{"formula": "In0.875Al0.125As0.5P0.5/In0.75Ga0.25As on InP(001)", "xc": "HSE06+SOC", "CBO (In0.75Ga0.25As − In0.875Al0.125As0.5P0.5) [eV]": -0.364, "VBO (In0.875Al0.125As0.5P0.5 − In0.75Ga0.25As) [eV]": -0.289, "calculated bandgap of In0.875Al0.125As0.5P0.5 [eV]": 1.101, "calculated bandgap of In0.75Ga0.25As [eV]": 0.448}
{"formula": "Ge replacing Ga or In at the interface of In0.5Ga0.5As grown on InP(001)", "case": "1.43×10¹⁴ cm⁻²", "xc": "r²SCAN", "E_seg (relative to bulk InP) [eV]": -0.17, "E_seg (relative to bulk In0.5Ga0.5As) [eV]": 0.03, "impurity energy difference (In0.5Ga0.5As bulk minus InP bulk) [eV]": -0.20}